Formula	Space group	Theory	Volume per atom [Å³ per atom]
HfNi₂Te₂	R-3m, no. 166	r2SCAN	22.3